First-principles data

formula & symmetry & case & functional & result \\
\hline
OsRu$_3$B$_8$ & Amm2 & - & rev-vdW-DF2 & density of states within about 0.4 eV of the Fermi level 0.235 states/eV per atom \\
PbSi7C4Ge4 & P3m1 & - & DFT-PBE & density of states within about 0.4 eV of the Fermi level 0.268 states/eV per atom \\
simple cubic elemental antimony & - & - & r²SCAN+SOC & density of states within about 0.4 eV of the Fermi level 0.456 states/eV per atom \\
Cu2FeGeSe4 & I-42m & on the lattice of Cu2FeSnSe4 & DFT (LDA) & density of states within about 0.4 eV of the Fermi level 0.471 states/eV per atom; largest spin moment on one atom 3.088 μB \\